ordered Cd<sub>0.5</sub>Zn<sub>0.5</sub>O (R3m), +1.5% biaxial strain in the (10-10) plane by DFT-PBE → unit-cell edge length c 17.43 Å, crystallographic density D<sub>x</sub> 5.952 g cm⁻³, mean nearest-neighbour distance 2.049 Å, shortest Zn nearest-neighbour distance 1.973 Å, maximum first-shell bond length around zinc 2.076 Å, ε<sub>⊥</sub> (normal to the (10-10) plane) -1.826 %